DFT results

## monoclinic K3TlS3 in C2/m
r²SCAN+rVV10 results
computed smallest same-k valence-to-conduction gap with SOC: 2.22 eV

## monoclinic ditellurium bromide in Cm
r²SCAN+rVV10 results
computed smallest same-k valence-to-conduction gap with SOC: 0.69 eV

## monoclinic KBiSn2Br8 in P2/m
r²SCAN+rVV10 results
computed smallest same-k valence-to-conduction gap with SOC: 1.54 eV

## orthorhombic KPdPaSe3 in Cmcm
r²SCAN+rVV10 results
computed smallest same-k valence-to-conduction gap with SOC: 0.60 eV

## orthorhombic Ca5Sn2As6 in Pbam
r²SCAN+rVV10 results
computed smallest same-k valence-to-conduction gap with SOC: 0.58 eV

## tetragonal Hf2FePdSb2 in I-42d
r²SCAN results
computed smallest same-k valence-to-conduction gap with SOC: 1.14 eV

## monoclinic KBa2AcO4 in P2/m
r²SCAN results
computed smallest same-k valence-to-conduction gap with SOC: 2.17 eV

## monoclinic Ca2Mg2Bi3 in C2/m
r²SCAN+rVV10 results
computed smallest same-k valence-to-conduction gap with SOC: 0.10 eV